Computed values

compound & space group & system & theory & lattice contribution to the thermal conductivity parallel to a [W/m-K] & κL along b [W/m-K] & lattice thermal conductivity κl in the c direction [W/m-K] \\
\hline
InSbTe3 & P21/m & at 300 K & r2SCAN+rVV10 & 1.4 & 1.6 & 0.46 \\